Calculated properties

At the PBEsol level, a neutral Ti vacancy in cubic InTi₃ (Pm3̄n) (32 atoms per supercell) shows a DOS within ~0.4 eV of EF of 1.371 states/eV per atom.
According to PBEsol, a P-on-O substitution (site 3 of 5) in B-type scandium oxide (1 in every 27 substituted) has a net spin magnetization integrated over the cell of 1 μB and a largest local magnetic moment (spin contribution) of 0.369 μB.
According to WC, a rhombohedral Rh₃Mg₂Ge₂(101̄1) slab (R3̄m) (thickness t = 7.2 Å) has a work function of 4.1 eV.
According to LAK, orthorhombic Bi₃Mg₃Ga₂ (Fmmm) (remark: doubtful) has a DOS within ~0.4 eV of EF of 0.353 states/eV per atom.